Simulation summary

## NbSnS$_4$ (niobium tin sulfide) [C2/m], 2D sheet, number of layers: 1
rev-vdW-DF2 results
density of states within about 0.2 eV of the Fermi energy: 0.467 states/eV per atom